Q: What does r²SCAN+rVV10 give for an YH2(111)/cubic TaN(100) stack?
A: The work of separation (WoS) is 2.18 J/m^2, the shortest distance across the interface is 1.90 angstrom and the ΔΦ (YH2 relative to TaN) is -0.14 eV.

Q: What does r²SCAN+rVV10 give for a ZrSiSe(001)/Y2Ti2O7(100) stack (remark: this method failed a lab check: work of separation)?
A: The work of separation (WoS) is 0.72 J/m^2.

Q: What does r²SCAN+rVV10 give for an AgGaTe2(110)/SiC(110) [F-43m] stack?
A: The work of separation (WoS) is 1.19 J/m^2, the shortest distance across the interface is 2.02 angstrom and the interface dipole potential step ΔV is -0.45 eV.

Q: What does r²SCAN+rVV10 give for Pa-3 SrN2O6(111) on P63/mmc GaS(0001)?
A: The work of separation (WoS) is 0.17 J/m^2, the shortest distance across the interface is 3.15 angstrom and the interface dipole potential step ΔV is 0.17 eV.